| formula | case | functional | remark | shift of the onset of the O K-edge absorption (relative to the same atom without the defect) [eV] | shift of the centroid of the O K-edge absorption (relative to the same atom without the defect) [eV] |
|---|---|---|---|---|---|
| amorphous InGaZnO4 (cooled at 270 K/ps) | O atom (neighbours Zn at 2.00 Å (which has 4 O), In at 2.04 Å (5 O), Ga at 2.04 Å (5 O), In at 2.33 Å (5 O); 2.92 Å from the defect) at an O vacancy (charge 0; the missing O was bonded to 2 In and 2 Zn; nearest metals Zn at 1.7 Å, In at 1.9 Å, In at 2.1 Å, Zn at 2.6 Å and Zn at 3.2 Å) | r2SCAN with a full core hole | such values missed their lab check; a learned potential made the glass | -0.86 | 0.03 |